Computed values

| Compound | Case | Theory | Remark | Estimated residual outward kinetic energy of H after escape, for a recoil energy of 5.482 eV [eV] | Estimated residual outward kinetic energy of H after escape, for a recoil energy of 6.719 eV [eV] |
|---|---|---|---|---|---|
| Si(100)-(2×1), with one OH and one H on each dimer, and every OH on the same side of the row | recoil ejection of H from the surface, H knocked outward at 0° to the surface normal, no atom higher, 1 H-O bond to the substrate, 1.18 nm² supercell at 0 K | r2SCAN molecular dynamics | not checked against measurements | 0.15 | 1.62 |